Simulation summary

Hf6CN5 [R-3], P substituting for N (site 1 of 3), 1 in 20 / r²SCAN (remark: doubtful) / substitution energy: 3.24 eV
Zr$_5$Cu$_2$Al [C2/m], Ga-for-Al substitution, on 1 of 4 sublattice sites / r²SCAN / substitution energy: -0.13 eV
Nb$_5$Te$_4$ [I4/m], I-for-Te substitution, on 1 of 12 sublattice sites / optB86b-vdW (remark: doubtful: it includes the strain energy of another functional's geometry) / substitution energy: 1.06 eV
WRh$_3$ [P6$_3$/mmc], Cd-for-Rh substitution, on 1 of 18 sublattice sites / r2SCAN+rVV10 / substitution energy: 1.64 eV
tetragonal Be$_{12}$Ti, Sc-for-Ti substitution, on 1 of 4 sublattice sites / PET-MAD-S 1.6 (machine-learned potential) / substitution energy: 0.43 eV
Zn$_4$SSe$_3$ [P$\bar{4}$3m], Sb-for-S substitution, on 1 of 4 sublattice sites / r2SCAN+rVV10 / substitution energy: 3.18 eV
La$_2$ScPdO$_6$ [C2/m], S-for-O substitution (4-fold site), on 1 of 18 sublattice sites / r²SCAN / substitution energy: 2.74 eV
Ta$_2$Se [P4/nmm], W-for-Ta substitution (14-fold site), on 1 of 16 sublattice sites / r2SCAN+D3(BJ) / substitution energy: 0.49 eV